Simulation summary

compound & symmetry & method & ΔH$_{f}$ [eV atom⁻¹] \\
\hline
LuAuOS & Cmme & DFT (r2SCAN) & -2.08 \\
InGaS$_{2}$Se & Cmc2$_{1}$ & HSE06+D3(BJ) & -0.81 \\
Bi$_{2}$Sb$_{4}$O$_{8}$Se & P$\bar{1}$ & MACE-MPA-0 (machine-learned potential) & -1.31 \\
YCoIrGe2 & I-4m2 & r²SCAN-L & -0.65 \\